Computed values

Formula; Case; Theory; Remark; Net Co growth per cycle (400 °C) [atoms/nm²]; Net Si growth per cycle (400 °C) [atoms/nm²]
thermal ALD of CoSi2 on Co/Si-terminated CoSi2(110) using the pulse sequence Co(acac)3/SiHCl3/H2; doses: 10 Pa for 2 s then 100 Pa for 10 s then 100 Pa for 10 s, with 5 s purges, acac: acetylacetonate; a mean-field microkinetic model on r²SCAN+rVV10//rev-vdW-DF2 (worse than guessing on published processes); "this model missed its lab check; the model has no sink for the precursor's carbon, so any that stays limits growth; some by-products' volatility is assumed; saturation is unsure, as dense layers rebuild the surface; etching, with solid SiO2 favoured; that may be false, as this functional puts deposition too far uphill; etching may be this functional's error"; -0.95; -1.9